First-principles data

clean Al(111) surface, Si atom (bonded to 4 O) of intact adsorbed Si(OEt)4, coverage 0.91 per nm² by r2SCAN ΔSCF on r2SCAN+rVV10 geometries (remark: not checked against measurements) -> initial-state part of the Si 2p3/2 shift (relative to Si bonded to 4 O in gaseous Si(OEt)4, after adding the adsorbate-free surface's work function) 2.03 eV
clean W(110) surface, Si atom (bonded to N and 3 C) of intact adsorbed SiMe3(NEt2), coverage 0.88 per nm² by r2SCAN ΔSCF on r2SCAN+rVV10 geometries (remark: not checked against measurements) -> initial-state part of the Si 2p3/2 shift (relative to Si bonded to N and 3 C in gaseous SiMe3(NEt2), after adding the adsorbate-free surface's work function) 2.21 eV